First-principles data

hybrid DFT (HSE06) gives strontium zirconate (SrZrO3) (P4/mbm) a computed energy band gap of 4.9 eV.